gas-phase elimination of an atomic bromine anion from SbBr2(NH2)⁻ to leave SbBr(NH2) was studied in ωB97M-V//ωB97X-D3(BJ) (remark: not checked against measurements), where its energy of dissociation at 0 K equals 1.38 eV.